{"compound": "baddeleyite-type hafnium dioxide", "system": "complex of an aluminum-for-hafnium substitution and a titanium-for-hafnium substitution, charge 0, spin 1/2, about C1 symmetry, nucleus: O with 1 Ti at 1.89 Å and 2 Hf at 2.12 to 2.21 Å, 2.65 Å from the atom with the most spin", "method": "r2SCAN on HSE06 geometries", "remark": "a lower, rearranged state exists; in a test radical the isotropic part was over 25% off the all-electron value", "isotropic ¹⁷O hyperfine constant A_iso [MHz]": -12.1, "¹⁷O anisotropic HFCC A_aniso (A∥ = A_iso + 2A_aniso) [MHz]": -9.33}